Calculations on a neutral vacancy on the S sublattice (V_S) (site 4 of 4) in Hf₂S₂TeSe in P3m1 (36-atom cell, from the pure elements) with PBE+D3(BJ) yield a defect formation enthalpy ΔHf of 4.28 eV.

With PBEsol, we obtain for neutral antisite Zn on the Mg sublattice (Zn_Mg) (site 2 of 2) in Mg₃ZnO₄ in R3̄m (32-atom cell, from the pure elements) a defect formation enthalpy ΔHf of 2.84 eV.

With PET-MAD-S 1.6 (machine-learned potential), we obtain for a neutral vacancy on the Al sublattice (V_Al) (site 1 of 4) in Ta₃Al₅ in Pmmm (32-atom cell, Ta-rich) a defect formation enthalpy ΔHf of 1.93 eV.

With r²SCAN, we obtain for a neutral vacancy on the Li sublattice (V_Li) in inverse perovskite barium lithium hydride (40-atom cell, from the pure elements) (remark: doubtful: it includes the strain energy of another functional's geometry) a defect formation enthalpy ΔHf of 3.63 eV.

With MACE-MPA-0 (machine-learned potential), we obtain for neutral antisite Y on the Sc sublattice (Y_Sc) (site 2 of 2) in Y₂Sc₃N₅ in C2/m (30-atom cell, from the pure elements) a defect formation enthalpy ΔHf of 0.52 eV.

Calculations on neutral antisite Ti on the Sn sublattice (Ti_Sn) in TiSnS₄ in I4̄ (30-atom cell, from the pure elements) with PET-MAD-S 1.6 (machine-learned potential) (remark: doubtful: it relaxed to a cell whose proportions differ from the given one's by over 8%) yield a defect formation enthalpy ΔHf of -2.53 eV.

Calculations on neutral antisite Os on the Mo sublattice (Os_Mo) in A15 Mo₃Os (32-atom cell, Os-rich) with r²SCAN yield a defect formation enthalpy ΔHf of 0.33 eV.

With PBEsol, we obtain for neutral interstitial Sr (Srᵢ) in SrMg₂N₂ in P3̄m1 (30-atom cell, from the pure elements) (remark: doubtful: it includes the strain energy of another functional's geometry) a defect formation enthalpy ΔHf of 6.15 eV.